Computed values

With r²SCAN, we obtain for TiSnS4 in Pc a calculated band gap of 0.16 eV.

Calculations on an atomically thin sheet of ZnSnBr6 (same cell size and shape as ZnGeBr6) with GGA-PBEsol yield a calculated band gap of 2.01 eV.